Simulation summary

According to r²SCAN+U shifted to the HSE06 gap, monoclinic Cu2NiGeO4 [No. 10] has a calculated energy difference ΔE (absorption onset minus band gap) of 0.98 eV, an optical absorption edge at 10 μm⁻¹ (direct transitions only) of 3.78 eV, a coefficient of direct absorption for 589 nm light of 0.00 per μm and a photovoltaic efficiency limit of a 0.5 μm film from direct optical transitions of 3.0 %.
According to r²SCAN+rVV10 shifted to the HSE06 gap, monoclinic K2MnHf2Se6 [No. 12] has a calculated energy difference ΔE (absorption onset minus band gap) of 0.20 eV, an optical absorption edge at 10 μm⁻¹ (direct transitions only) of 2.59 eV, a coefficient of direct absorption for 589 nm light of 0.053 per μm and a photovoltaic efficiency limit of a 0.5 μm film from direct optical transitions of 16.5 %.
According to r²SCAN+rVV10 shifted to the HSE06 gap, monoclinic Na3YU2Te6 [No. 12] has a calculated energy difference ΔE (absorption onset minus band gap) of 0.03 eV, an optical absorption edge at 10 μm⁻¹ (direct transitions only) of 1.50 eV, a coefficient of direct absorption for 589 nm light of 12 per μm and a photovoltaic efficiency limit of a 0.5 μm film from direct optical transitions of 31.9 %.
According to r²SCAN shifted to the HSE06 gap, monoclinic Sr3Ga2N4 [No. 15] has a calculated energy difference ΔE (absorption onset minus band gap) of 0.11 eV, an optical absorption edge at 10 μm⁻¹ (direct transitions only) of 3.69 eV, a coefficient of direct absorption for 589 nm light of 0.00 per μm and a photovoltaic efficiency limit of a 0.5 μm film from direct optical transitions of 6.4 %.